Task: estimate the r²SCAN+D3 result for calcium oxide.
Answer: transverse optical phonon frequency at the Γ point 293 cm^-1
Experiment gives it a zone-centre TO phonon of 295 cm⁻¹.

Q: What does revPBE give for tetragonal strontium molybdate (remark: the highest polar mode's)?
A: The transverse optical phonon frequency at the Γ point is 778 cm^-1.

Task: estimate the revTPSS result for zinc-blende InP in F-43m.
Answer: transverse optical phonon frequency at the Γ point 287 cm^-1
Experimentally, it has a zone-centre TO phonon of 304 cm⁻¹ (300 K, Raman).

Q: What does optB86b-vdW give for zinc-blende ZnS in F-43m?
A: The transverse optical phonon frequency at the Γ point is 270 cm^-1.
When ZnS (F-43m) is measured, the zone-centre TO phonon is 34.2 meV (zincblende, 4 K).

Task: estimate the OFR2 result for B1 ytterbium telluride.
Answer: transverse optical phonon frequency at the Γ point 125 cm^-1
When it is measured, the zone-centre TO phonon is 98 cm⁻¹ (IR).

Q: What does vdW-DF2 give for cubic boron arsenide in No. 216?
A: The transverse optical phonon frequency at the Γ point is 644 cm^-1.
As measured, it has a zone-centre TO phonon of 704 cm⁻¹ (zincblende, 11B-dominated mode in natural-isotope BAs, no LO-TO splitting observed, Raman spectroscopy).

Q: What does r²SCAN+rVV10 give for 1T-platinum disulfide (remark: the highest polar mode's)?
A: The transverse optical phonon frequency at the Γ point is 327 cm^-1.

Q: What does DFT (PBEsol) give for rock-salt SrSe in Fm-3m?
A: The transverse optical phonon frequency at the Γ point is 136 cm^-1.
Measurements on it find a zone-centre TO phonon of 141 cm⁻¹.

Task: estimate the BLYP result for perovskite KCoF3 in Pm-3m (remark: the highest polar mode's).
Answer: transverse optical phonon frequency at the Γ point 205 cm^-1

Q: What does BLYP give for silicon?
A: The transverse optical phonon frequency at the Γ point is 490 cm^-1 and the LO phonon frequency at Γ is 490 cm^-1.
In the lab, Si (Fd-3m) shows a zone-centre TO phonon of 521 cm⁻¹ (diamond, single crystal, unstressed, Raman) and a zone-centre LO phonon of 520 cm⁻¹ (Raman scattering).

Task: estimate the vdW-DF2 result for gray tin (tin).
Answer: transverse optical phonon frequency at the Γ point 153 cm^-1 and LO phonon frequency at Γ 153 cm^-1
In the lab, it shows a zone-centre TO phonon of 5.897 THz (α (diamond)) and a zone-centre LO phonon of 197 cm⁻¹ (α-Sn, diamond structure, degenerate with TO).

Q: What does r²SCAN+D4 give for anatase (titanium dioxide) (remark: the highest polar mode's)?
A: The transverse optical phonon frequency at the Γ point is 432 cm^-1.

Task: estimate the r2SCAN meta-GGA result for rock-salt PbSe in Fm-3m.
Answer: transverse optical phonon frequency at the Γ point 29.4 cm^-1
In experiments on it, the zone-centre TO phonon is 44 cm⁻¹ (300 K).

Q: What does r2SCAN meta-GGA give for scheelite-type barium molybdate in No. 88 (remark: the highest polar mode's)?
A: The transverse optical phonon frequency at the Γ point is 814 cm^-1.

Q: What does RPBE give for aluminum nitride (remark: the highest polar mode's)?
A: The transverse optical phonon frequency at the Γ point is 636 cm^-1.
Measurements on AlN (P63mc) find a zone-centre TO phonon of 673 cm⁻¹ (single crystal, 298 K, E1, Raman spectroscopy).

Task: estimate the B3LYP result for molybdite (molybdenum trioxide) (remark: it relaxed far from the starting structure; the highest polar mode's).
Answer: transverse optical phonon frequency at the Γ point 1074 cm^-1